First-principles data

| compound | functional | remark | result |
|---|---|---|---|
| Sr2Nb5O9 (001) on a HfSiO4 (110) substrate | r2SCAN+rVV10 | - | closest atomic contact across the interface 2.30 angstrom; interface dipole potential step ΔV -0.83 eV |
| TiB2 on top of 3C-SiC (100) | r2SCAN with HSE06 band edges | this method failed its lab check | electron Schottky barrier -0.35 eV; hole Schottky barrier 2.57 eV |